Calculated properties

Ge substituting for Cu at the (101)[010] symmetric tilt grain boundary in θ-CuAl2, most stable site, one solute atom per 0.92 nm² | r2SCAN (remark: a lower structure of the clean boundary exists) | shortest Ge-Cu distance from the solute 2.48 Å | shortest Ge-Al distance from the solute 2.56 Å | Voronoi volume of the Ge solute 14.7 Å³